First-principles data

orthorhombic Ba3Ag9Al2 in #71 by r2SCAN -> ΔHf -0.17 eV atom⁻¹